Crystal & Case & Functional & Remark & Initial-state O 1s core-level binding energy shift relative to the O average in the defect-free film [eV] & ΔE$_{B}$(O 1s, initial state) with respect to the same site in the defect-free cell [eV] \\
\hline
low-density amorphous structure of InGaZnO$_{4}$ at 5.24 grams per cubic centimetre & O atom (bonded to 1 In and 2 Ga; 2.76 Å from the defect) at interstitial H (charge -1; as a hydroxyl; nearest metals Zn at 2.7 Å, In at 2.7 Å, Ga at 3.0 Å, Ga at 3.1 Å and In at 3.2 Å) & DFT (r2SCAN) & not checked against measurements; a learned potential made the glass; metals trap two of the electrons, and in HSE06 such forms are almost never as stable as charge +1; includes a lasting rearrangement of the glass; without the cell's charged background, about 0.2 eV higher per unit of positive charge; with the core hole its sign may differ & -0.22 & -0.17 \\